First-principles data

According to optB88-vdW//rev-vdW-DF2, the dissociation of Mo(CH₂CHCHCH₂)₃* into Mo(CH₂CHCHCH₂)₂* and CH₂CHCHCH₂* on the Mo(110) surface precovered with CH₂CHCHCH₂ at 1.7 nm⁻² (slab cell with a surface area of 1.75 nm²) (remark: the same calculation in rev-vdW-DF2 missed its lab check on clean surfaces' barriers; the barrier may be far too high, as the path may not begin at the reactant's lowest pose; a lower path, on which other bonds change too, may exist; any barrier to entering the layer is left out; only an estimate, as no saddle converged) has an energy of the transition state relative to the gas-phase reactant of -1.18 eV.
At the r2SCAN+rVV10 level, the band of the C-H stretch of CH3 bonded to N (the higher in wavenumber of 2 such; one mode per cell) at the reacting site after the step SiMe3(NMe2) → SiMe3* + NMe2* on m-ZrO₂(1̄11) surface without adsorbates (1.3 nm² per periodic cell) (remark: not checked against measurements; the product may have lower forms) shows an infrared intensity (per cell, field normal to the surface) of 21 km/mol.
According to DLPNO-CCSD(T)/CBS//B3LYP-D4 plus ωB97M-V/SMD solvation, the aqueous cleavage of the Si-O bond of Si(OH)3-OH by HF2⁻ (4 further explicit waters, etchant at 1 mol/L, associative path) (remark: this method missed its lab check) has a Gibbs energy of the reactant complex relative to the separated reactants (25 °C) of 8.5 kJ/mol, a Gibbs energy of the first transition state relative to the separated reactants (Si-F forms and H transfer, 25 °C) of 56.1 kJ/mol, a Gibbs energy of the first intermediate relative to the separated reactants (adduct, 25 °C) of 31.7 kJ/mol, a Gibbs energy of the second intermediate relative to the separated reactants (adduct, 25 °C) of 19.8 kJ/mol, a Gibbs energy of the third transition state relative to the separated reactants (Si-O breaks, 25 °C) of 23.1 kJ/mol and a Gibbs energy of the product complex relative to the separated reactants (25 °C) of -4.2 kJ/mol.
At the RPBE//rev-vdW-DF2 level, the reaction Ni(iPr-dad)2* → Ni(CH3CH(CH2)NCHCHNCH(CH3)CH3)(iPr-dad)* + H* on Al-terminated NiAl(100) (iPr-dad: 1,4-diisopropyl-1,4-diazabutadiene) shows an activation barrier from the adsorbed reactant of 1.19 eV and an energy of the transition state relative to the gas-phase reactant of 1.19 eV.